First-principles data

Within ωB97M-V//r2SCAN+rVV10, tetraisopropoxohafnium adsorbed on a full inhibitor layer of (dimethylamino)trimethylsilane (bound by SiMe3(NMe2) + H* → SiC3H9* + C2H7N; 2.8 per nm²) on amorphous SiO₂ surface with an OH density of 4.1 nm⁻² (1.45 nm² cell) (remark: not checked against measurements; one patch of a glass that a learned potential made; the slab has a lower form) is found to have a molecular adsorption energy (negative if bound) of -0.94 eV.
Within rev-vdW-DF2//r2SCAN+rVV10, H2 adsorbed on bare Ru(10-10) (0.92 nm² cell) (remark: this method missed its lab check on desorption; its electronic state is in doubt; r2SCAN+rVV10's magnetism here may be an artefact; the adsorbed molecule has a nearly broken bond) is found to have a molecular adsorption energy (negative if bound) of -0.59 eV.